crystal & symmetry & functional & mean electronic relative permittivity & long-wavelength refractive index (mean over directions) \\
\hline
InAl3P4 & Pmm2 & PBEsol & 8.898 & 2.983 \\
CsNa4H5 & C2/m & r2SCAN & 2.880 & 1.697 \\